Simulation summary

Within ωB97M-V/SMD//B3LYP-D4 with 12 explicit outer waters, the aqueous half-reaction [MoCl(OH)4(H2O)]⁻ + H⁺ + e⁻ ⇌ [MoCl(OH)3(H2O)2]⁻ (remark: the method's mean absolute error on like measurements is 0.19 V) is found to have a standard reduction potential vs SHE of -0.10 V.
the aqueous-phase redox equilibrium [Mn(HO$_2$)$_2$(H$_2$O)$_4$]⁺ + e⁻ ⇌ [Mn(HO$_2$)$_2$(H$_2$O)$_4$]⁰ (ligand, in any protonation state: peroxide) was studied in ωB97M-V/SMD//B3LYP-D4 with no outer waters and a literature proton hydration energy (remark: this method missed its lab check; the method's mean absolute error on like measurements is 0.49 V), where its standard reduction potential vs SHE equals 0.54 V.
Within ωB97M-V/SMD//B3LYP-D4 with 12 explicit outer waters, the aqueous half-reaction [VOF2(OH)(H2O)2] + H⁺ + e⁻ ⇌ [VOF2(H2O)3] (remark: the method's mean absolute error on like measurements is 0.19 V; a species may have a lower form) is found to have a standard reduction potential vs SHE of 1.40 V.
the aqueous half-reaction [SnF4(H2O)2] + 2 e⁻ ⇌ [SnF4]²⁻ + 2 H2O was studied in PBE0-D3(BJ)/SMD//B3LYP-D4 with 12 explicit outer waters (remark: the method's mean absolute error on like measurements is 0.19 V), where its standard reduction potential vs SHE equals -0.07 V.
the aqueous half-reaction [Fe(OH)4]⁻ + e⁻ ⇌ [Fe(OH)4]²⁻ was studied in r2SCAN-D4/SMD//B3LYP-D4 with 12 explicit outer waters (remark: the method's mean absolute error on like measurements is 0.30 V), where its standard reduction potential vs SHE equals -0.95 V.
the aqueous half-reaction [MoOF(OH)3]⁻ + H2O + H⁺ + e⁻ ⇌ [MoF(OH)4(H2O)]⁻ was studied in ωB97M-V/SMD//B3LYP-D4 with no outer waters (remark: this method missed its lab check; the method's mean absolute error on like measurements is 0.49 V), where its standard reduction potential vs SHE equals -0.64 V.
the aqueous half-reaction [MoCl4(H2O)2] + e⁻ ⇌ [MoCl4(H2O)2]⁻ was studied in ωB97M-V/SMD//B3LYP-D4 with no outer waters and a literature proton hydration energy (remark: this method missed its lab check; the method's mean absolute error on like measurements is 0.49 V), where its standard reduction potential vs SHE equals 1.02 V.
the aqueous half-reaction [MoOF5]⁻ + e⁻ ⇌ [MoOF5]²⁻ was studied in PBE0-D3(BJ)/SMD//B3LYP-D4 with no outer waters and a literature proton hydration energy (remark: the same calculation in ωB97M-V/SMD missed its lab check; the method's mean absolute error on like measurements is 0.38 V), where its standard reduction potential vs SHE equals 0.52 V.
Within LC-ωPBE-D3(BJ)/SMD//B3LYP-D4 with no outer waters and a literature proton hydration energy, the aqueous half-reaction [Fe(C2H7NO)(H2O)5]³⁺ + e⁻ ⇌ [Fe(C2H7NO)(H2O)4]²⁺ + H2O (ligand, in any protonation state: ethanolamine) (remark: the same calculation in ωB97M-V/SMD missed its lab check; the method's mean absolute error on like measurements is 0.44 V) is found to have a standard reduction potential vs SHE of 1.51 V.
Within ωB97M-V/C-PCM//B3LYP-D4 with no outer waters, the aqueous half-reaction [Ir(OH)4(H2O)2] + H⁺ + e⁻ ⇌ [Ir(OH)3(H2O)3] (remark: the same calculation in ωB97M-V/SMD missed its lab check) is found to have a standard reduction potential vs SHE of 0.75 V.
Within r2SCAN-D4/SMD//B3LYP-D4 with 12 explicit outer waters, the aqueous half-reaction [Co(OH)3(H2O)3] + e⁻ ⇌ [Co(OH)3(H2O)2]⁻ + H2O (remark: the method's mean absolute error on like measurements is 0.30 V) is found to have a standard reduction potential vs SHE of 0.29 V.
Within ωB97M-V/SMD//B3LYP-D4 with no outer waters and a literature proton hydration energy, the aqueous half-reaction [Ce(HO2)(H2O)7]³⁺ + e⁻ ⇌ [Ce(HO2)(H2O)6]²⁺ + H2O (ligand, in any protonation state: peroxide) (remark: this method missed its lab check; the method's mean absolute error on like measurements is 0.49 V) is found to have a standard reduction potential vs SHE of 1.90 V.
the aqueous half-reaction [Ce(OH)(H2O)7]³⁺ + H2O + e⁻ ⇌ [Ce(OH)(H2O)8]²⁺ was studied in r2SCAN-D4/SMD//B3LYP-D4 with 12 explicit outer waters (remark: the method's mean absolute error on like measurements is 0.30 V; Ce's f orbital was held fixed, which can move it by several kJ/mol), where its standard reduction potential vs SHE equals 0.73 V.
the aqueous half-reaction [CrO2Cl2(H2O)2] + 3 H⁺ + 3 e⁻ ⇌ [CrCl2(OH)(H2O)3] was studied in ωB97M-V/SMD//B3LYP-D4 with 12 explicit outer waters (remark: the method's mean absolute error on like measurements is 0.19 V), where its standard reduction potential vs SHE equals 1.90 V.
Within r2SCAN-D4/SMD//B3LYP-D4 with 12 explicit outer waters, the aqueous half-reaction [PtCl3(OH)3]²⁻ + 2 H⁺ + 2 e⁻ ⇌ [PtCl3(OH)]²⁻ + 2 H2O (remark: the method's mean absolute error on like measurements is 0.30 V) is found to have a standard reduction potential vs SHE of 0.80 V.
Within r2SCAN-D4/SMD//B3LYP-D4 with 12 explicit outer waters, the half-reaction [SnCl$_3$(H$_2$O)$_3$]⁺(aq) + 2 e⁻ → [SnCl$_3$]⁻(aq) + 3 H$_2$O (remark: the method's mean absolute error on like measurements is 0.30 V) is found to have a standard reduction potential vs SHE of 0.05 V.